* gaseous Rh(hfac)(C2H4)2, name: bis(ethylene)(hexafluoroacetylacetonato)rhodium: binary-encounter-Bethe (BEB) theory on G0W0 levels//ωB97X-D3(BJ) (remark: not checked against measurements) peak total electron-impact ionization cross section 36.1 Å², electron energy at the peak of the ionization cross section 90 eV
* Al(CH₃)₃Cl* → Al(CH₃)₂Cl* + CH₃* on D0₂₃ ZrAl₃(110) (Al-terminated): rev-vdW-DF2 (remark: this method puts whole depositions too far uphill) reaction energy (each species adsorbed separately) -0.69 eV
* Si₃₂P₄O₇₄ supercell representing PSG with Si/P = 8, reaction P=O + HCl → P(Cl)-OH of one molecule with one P=O bond, for one 1.45 Å P=O bond giving a low transition state and a low product, where the attacked P has 4 O nearest neighbours and the double-bonded O has 1 P: rev-vdW-DF2 on r2SCAN+rVV10 geometries (remark: not checked against measurements; the glass is a bond-switching model) energy of the molecule beside the bond before it reacts (relative to the free gas and the empty glass) 0.92 eV
* organosilicate glass (SiCOH) with one methyl group to three Si (modelled as Si30C10O55H30), reaction Si-O + H2S → Si-SH + H-O of one molecule with one Si-O bond, mean over 3 typical bonds: rev-vdW-DF2 on r2SCAN+rVV10 geometries (remark: the same calculation in r2SCAN+rVV10 missed its lab check on reaction energies; the glass is a bond-switching model; at some sites the attacked bond doesn't fully break) reaction energy (from the free gas and the empty glass, negative if favourable) 1.30 eV
* the reaction CHCHCH* → C2H2* + CH* on Ni/Si-terminated NiSi(010) (axes b < a < c): RPBE//rev-vdW-DF2 (remark: not checked against measurements) reaction energy (each species adsorbed separately) -0.09 eV
* fluorinated (1̄11) facet of m-ZrO₂ carrying 18.0 F per square nanometre, ligand transfer F* + Al(C2H5)3 → C2H5* + AlF(C2H5)2, which hands C2H5 to a top Zr atom (originally bonded to 5 F and 3 O), in-plane supercell area: 1.33 nm2: RPBE//r2SCAN+rVV10 (remark: r2SCAN+rVV10 missed its lab check on barriers; a higher saddle may lie on the way; a lower path may exist; the starting site has a lower form; the surface is metastable, as it has a lower form) activation barrier (from the adsorbed state) 0.69 eV, transition-state energy (relative to the separated reactants) 1.00 eV, reverse barrier (from the adsorbed products) 1.05 eV
* rearranged form of fluorinated β-Ga2O3(010), with terminal F and bridging F, recoil ejection of GaF from the surface, one trajectory at a recoil energy of 14.49 eV, collective outward-normal kick to GaF including bridging ligands, 2 Ga-O, 3 Ga-F and 1 F-Ga surface bonds, Ga 1.57 Å below the highest atom, 1.37 nm² cell, 0 K: r2SCAN molecular dynamics gain in potential energy (at 9.47 fs) 1.75 eV, gain in potential energy (at 20.1 fs) 3.26 eV, gain in potential energy (at 32.06 fs) 5.04 eV, gain in potential energy (at 44.54 fs) 5.71 eV, gain in potential energy (at 62.05 fs) 6.70 eV, gain in potential energy (at 83.26 fs) 6.54 eV
* ZnS (zinc sulphide) (F4̄3m, No. 216), O_S at the S core of the 30° Shockley partial dislocation, Burgers vector 1/6⟨112⟩, line along ⟨110⟩, glide plane (111), core structure: glide set, unreconstructed, one defect per 15.2 Å of line: DFT (r2SCAN) distance from O to its nearest atom (at the core, charge 0) 1.89 Å, Löwdin charge of O (at the core, charge 0) -1.27 e, distance of its best site from the core's centre (charge 0) 0.5 Å, excess Voronoi volume of its best site in the clean core (charge 0) 10.1 %